HSE06+BSE predicts that tetragonal Ag2Cl2I2Mg (space group I4/mmm) (P = 1.5 GPa) has a binding energy of the lowest direct exciton of 0.390 eV and a refractive index at 589 nm with excitons of 2.405. HSE06+BSE gives tetragonal Hf2O8SnZr (space group P-42m) a binding energy of the lowest direct exciton of 0.646 eV, an energy of the lowest bright exciton of 5.111 eV, an onset of strong absorption (10 per μm) of 5.069 eV, a reflectance at 589 nm of 13.93 % and a refractive index at 589 nm of 2.191. HSE06+BSE predicts that trigonal Cd2F6Mg (space group P-31m) (cell parameters taken from MgZn2F6) has a binding energy of the lowest direct exciton of 1.524 eV, an energy of the lowest bright exciton of 5.729 eV and a refractive index at 589 nm with excitons of 1.558. HSE06+BSE predicts that monoclinic BrH3LiN (space group P2_1) has a binding energy of the lowest direct exciton of 0.917 eV, an energy of the lowest bright exciton of 4.921 eV and a refractive index at 589 nm with excitons of 1.800. HSE06+BSE gives hexagonal CdCN2 (cadmium carbodiimide) (space group P6_3/mmc) a binding energy of the lowest direct exciton of 0.498 eV and a refractive index at 589 nm with excitons of 2.120. HSE06+BSE predicts that 2H-silver aluminium oxide (ε_biax = -1.2% in the (11-20) plane) has a binding energy of the lowest direct exciton of 0.376 eV, an energy of the lowest bright exciton of 3.882 eV, an onset of strong absorption (10 per μm) of 3.672 eV, a reflectance at 589 nm of 17.64 % and a refractive index at 589 nm of 2.448. HSE06+BSE gives rhombohedral As2Mg2O8Pb (space group R-3) a binding energy of the lowest direct exciton of 0.853 eV, an energy of the lowest bright exciton of 4.664 eV and a refractive index at 589 nm with excitons of 2.055. HSE06+BSE predicts that C3IN (space group P21/m) (at 3 GPa) has a binding energy of the lowest direct exciton of 1.201 eV and a refractive index at 589 nm with excitons of 2.433.